DFT results

1. O at the asymmetric 35.4° grain boundary (1 -4 1)/(-11 -4 5) (Σ27) in fcc Cu, lowest arrangement found, 9.83 solute atoms per nm²: PBEsol (remark: not checked against measurements; the solute changed the boundary's structure; a lower structure may exist) mean solute segregation energy relative to the most stable bulk Cu site (negative for binding) -1.32 eV